rhombohedral Ga<sub>4</sub>O<sub>10</sub>Sc<sub>3</sub> (R-3m) was studied in DFT-r2SCAN, where its magnetic moment equals 0.00 μ_B/atom.

Within DFT-r2SCAN, tetragonal CoSc<sub>2</sub> (I4/mcm) is found to have a magnetic moment of 0.00 μ_B/atom.

Within r2SCAN+rVV10, triclinic FNO<sub>2</sub> (P-1) is found to have a magnetic moment of 0.00 μ_B/atom.

Within r2SCAN+rVV10, CuCdBe2AlTe5 (P1) is found to have a magnetic moment of 0.00 μ_B/atom.

Within r2SCAN+rVV10, PbZrS3 (Pnma) is found to have a magnetic moment of 0.00 μ_B/atom.

Within DFT-r2SCAN, ilmenite-type LiO<sub>3</sub>Ta is found to have a magnetic moment of 0.00 μ_B/atom.

cubic F<sub>3</sub>Mn<sub>3</sub>N (Pm-3m) was studied in r2SCAN+U, where its magnetic moment equals 0.00 μ_B/atom.

Within r2SCAN+U, Mg3NiO4 (P4/mmm) is found to have a magnetic moment of 0.00 μ_B/atom.

Within r2SCANh, HPC-Bi<sub>2</sub>O<sub>3</sub> is found to have a magnetic moment of 0.00 μ_B/atom.

LaTa3O9 (Pnma) was studied in DFT-HSE06, where its magnetic moment equals 0.00 μ_B/atom.

Mg4In3H2 (I4/mmm) was studied in DFT-PBEsol, where its magnetic moment equals 0.00 μ_B/atom.

cubic CNbRu<sub>3</sub> (Pm-3m) was studied in DFT-r2SCAN, where its magnetic moment equals 0.00 μ_B/atom.

rhombohedral Al<sub>2</sub>GaZn (R3m) was studied in r2SCAN+rVV10, where its magnetic moment equals 0.00 μ_B/atom.

Within DFT-r2SCAN, tetragonal AgCd<sub>2</sub>Cu<sub>2</sub>O<sub>12</sub>V<sub>3</sub> (I4<sub>1</sub>/a) (remark: the magnetic order is undecided) is found to have a magnetic moment of 0.00 μ_B/atom.

rhombohedral CsO<sub>24</sub>RbTi<sub>4</sub>V<sub>6</sub> (R-3) was studied in r2SCAN+U, where its magnetic moment equals 0.00 μ_B/atom.

tetragonal Ca<sub>2</sub>LiN<sub>2</sub>Ni (P-4m2) was studied in DFT-r2SCAN (remark: the magnetic order is undecided), where its magnetic moment equals 0.17 μ_B/atom.

Within r2SCAN+rVV10, monoclinic ordered Mg<sub>0.25</sub>Zn<sub>0.75</sub>Sb (Pc) is found to have a magnetic moment of 0.00 μ_B/atom.

trigonal NiRu<sub>2</sub>Te<sub>6</sub> (P-3) was studied in DFT-r2SCAN, where its magnetic moment equals 0.00 μ_B/atom.

Within DFT-r2SCAN, orthorhombic Ca<sub>3</sub>N<sub>3</sub>Re (Cmcm) is found to have a magnetic moment of 0.00 μ_B/atom.

rhombohedral C<sub>4</sub>Hf<sub>12</sub>Mg<sub>3</sub>N<sub>12</sub>Y (R-3m) was studied in DFT-r2SCAN, where its magnetic moment equals 0.00 μ_B/atom.

trigonal Dy<sub>2</sub>Ge<sub>6</sub>O<sub>2</sub>Se<sub>7</sub> (P-3m1) was studied in r2SCAN+rVV10 (remark: 4f moments left out), where its magnetic moment equals 0.00 μ_B/atom.

Li4CuZn2Ge2C6 (P-3m1) was studied in DFT-r2SCAN, where its magnetic moment equals 0.00 μ_B/atom.

Within DFT-r2SCAN, cubic Co<sub>3</sub>Ga<sub>4</sub> (Im-3m) (remark: the magnetic order is undecided) is found to have a magnetic moment of 0.00 μ_B/atom.

Within DFT-r2SCAN, monoclinic Bi<sub>2</sub>InLa (P2<sub>1</sub>/m) is found to have a magnetic moment of 0.00 μ_B/atom.